Calculated properties

[r²SCAN] ThSn2O6 (P-31m): formation energy = -2.57 eV per atom
[r²SCAN] ScMgSn (I4/mmm): ρ_ph(300 K) along the best-conducting direction (r2SCAN) = 17.97 μΩ·cm, ratio of the largest to the smallest principal resistivity calculated with r2SCAN = 2.36, Ziman resistivity ρ_e-ph at T = 77 K (r²SCAN) = 3.17 μΩ·cm, temperature coefficient of the phonon-limited resistivity at room temperature in r2SCAN = 0.367 % per K, Drude relaxation time at room temperature (r2SCAN) = 24.7 fs, Drude plasma frequency calculated with r2SCAN = 2.98 eV
[r2SCAN+rVV10] ilmenite-type zinc metatitanate (No. 148): volume per atom = 10.2 A^3/atom
[r2SCAN+rVV10] ThPSe (P4/nmm): volumetric mass density = 8.17 g/cc, energy relative to competing phases = 16 meV/atom, atomisation energy per atom = 5.85 eV per atom, density of states at the Fermi energy = 0.20 per eV per atom
[r2SCAN+rVV10] Hf3ZnN (No. 63): magnetization M = 0.00 μB per atom
[r2SCAN+rVV10] Cs3LiAg2Te3 (Pmmn): volumetric mass density = 5.35 g/cc, energy relative to competing phases = 20 meV/atom, atomisation energy per atom = 2.90 eV per atom
[GGA-PBEsol] HoZn (Pm-3m): lowest principal resistivity ρ_min at room temperature (phonon scattering only) = 70.81 μΩ·cm, ρ_max/ρ_min over crystal directions = 1.00, phonon contribution to the electrical resistivity at 77 K (Ziman formula) = 14.13 μΩ·cm, temperature coefficient of resistivity (TCR) due to electron-phonon scattering at room temperature = 0.346 % per K, Drude scattering time τ at room temperature = 4.0 fs, Drude plasma frequency ω_p from PBEsol = 4.15 eV
[r²SCAN] Ruddlesden-Popper strontium orthostannate (No. 139): volume per atom = 14.8 A^3/atom
[r2SCAN, of the electrons alone, at long wavelengths] Zn3Ge2Te5 (P3m1): n_max − n_min = 0.684, index of refraction = 3.794
[r²SCAN] Lu2BeZn (No. 225): calculated E_gap = 0.00 eV
[r2SCAN+rVV10] YCu2Ge2 (No. 139): volumetric mass density = 7.27 g/cc, energy relative to competing phases = -50 meV/atom, atomisation energy per atom = 4.72 eV per atom, density of states at the Fermi energy = 0.22 per eV per atom
[r2SCAN, from the Fermi surface] TiNb2Re (No. 216): mean free-carrier plasma frequency ω_pl = 7.15 eV
[an independent-particle absorption spectrum (r2SCAN+rVV10, shifted to HSE06's gap)] LiYSe2 (No. 156): independent-particle electronic dielectric constant = 5.77, long-wavelength birefringence in the independent-particle approximation = 0.100, long-wavelength refractive index (IPA) = 2.40, polarization-dependent absorption edge shift = 0.25 eV, calculated offset of the absorption edge above E_g = 2.11 eV
[HSE] B-niobium pentoxide: formation energy = -2.73 eV per atom [experiment: Nb2O5 (phase not stated): formation enthalpy = -1945.4 kJ/mol, or -2.8805 eV/atom]
[r²SCAN] Ruddlesden–Popper Nd2Ti2O5S2: volumetric mass density = 5.09 g/cc, energy relative to competing phases = -27 meV/atom
[isotropic Eliashberg theory in r2SCAN] LaRu2CP (No. 63): superconducting transition temperature from isotropic Eliashberg theory = 0.0 K
[r²SCAN] MgPt(BO3)2 (No. 148), temperature: 300, grain: 20: largest principal value of the r2SCAN BTE lattice thermal conductivity tensor at room temperature = 32.35 W/m·K, minimum principal component of κ_ph(300 K) from the BTE at the r²SCAN level = 16.04 W/m·K, κ_L anisotropy (max/min) at room temperature from the r²SCAN phonon BTE = 2.02, lattice contribution to the thermal conductivity at room temperature (directional average, single isotope per element, r2SCAN + BTE) = 27.64 W/m·K, mean relative spectral width of the phonon modes at room temperature from Boltzmann transport theory at the r²SCAN level = 0.6 %, mean free path above which phonons carry half of the heat at room temperature (Boltzmann transport, r²SCAN) = 95.2 nm
[r2SCAN, from the optical spectrum] L10 TiGa: Drude plasma frequency = 5.06 eV
[phonons alone in PBEsol, at 300 K] Zr3HgN (No. 221): electron mean free path at room temperature = 2.7 nm
[r²SCAN] LiTaCoH5 (No. 44): calculated E_gap = 0.00 eV
[r2SCAN+rVV10] Lu3Br8 (No. 164): volume per atom = 30.5 A^3/atom
[GGA-PBEsol] Sc3SnB (No. 221): resistivity ρ at 300 K = 53.7 μΩ·cm
[r²SCAN] Cs3AgTe2 (Cmcm): volumetric mass density = 4.50 g/cc, energy relative to competing phases = 39 meV/atom, atomisation energy per atom = 2.55 eV per atom
[HSE] tungsten trioxide (No. 176): calculated minimum vertical gap between the valence and conduction bands = 4.91 eV [experiment: WO3 (P21/c): smallest direct gap = 3.5 eV (direct optical gap, photoelectrochemical)]
[HSE] trifluorosilanol (No. 20): calculated minimum vertical gap between the valence and conduction bands = 8.90 eV
[r2SCAN, of the electrons alone, at long wavelengths] Na3Sc(BO3)2 (P21/c): index of refraction = 1.673, n_max − n_min = 0.083
[r²SCAN] Zr2InN MAX phase: formation energy = -1.23 eV per atom
[r²SCAN] beryllium titanate (No. 26): high-frequency relative permittivity = 3.75, frequency of the lowest Γ-point optical mode = 81 cm^-1, frequency of the highest optical mode at the Γ point (LO–TO splitting included) = 979 cm^-1
[HSE] Sc2(CN2)3 (C2/m): calculated minimum vertical gap between the valence and conduction bands = 4.35 eV
[r²SCAN] Zr(SCN)2S (No. 2): formation energy = -0.39 eV per atom
[r2SCAN+rVV10] K2LiBP2 (No. 14): magnetization M = 0.00 μB per atom
[r2SCAN+rVV10] zirconium tetrabromide (No. 14): volumetric mass density = 4.41 g/cc, energy relative to competing phases = 78 meV/atom, atomisation energy per atom = 3.89 eV per atom [experiment: ZrBr4 (Pa-3): cohesive energy = 3.75 eV per atom (heats of formation); ZrBr4 (phase not stated): density = 3.98 g/cm³ (cubic)]